Computed values

[r2SCAN] MnB4O6N [I-4m2]: compression modulus = 261 GPa
[r2SCAN+rVV10] Pb2PaO4I [P4/mmm]: compression modulus = 80 GPa
[r2SCAN] Ba2AlSbO6 [Fm-3m]: compression modulus = 166 GPa
[r2SCAN] GdBiAl2O6 [R3]: compression modulus = 173 GPa